Calculated properties

Compound  System  Theory  Remark  E^f (q = +2) [eV]
self-trapped holes (a peroxide at charge +2) in amorphous Ga-Zn oxide (Ga:Zn = 1:1)  on atoms within a few Å of an O site at the top of the valence band, originally bonded to Ga at 1.81 Å, Zn at 1.88 Å, Zn at 1.96 Å, Fermi level at the conduction band minimum, against the perfect film  HSE06 (relaxed in HSE06)  a learned potential made the glass; not checked against measurements, and a related check on crystals missed; one site in one model; includes a lasting rearrangement of the glass  4.62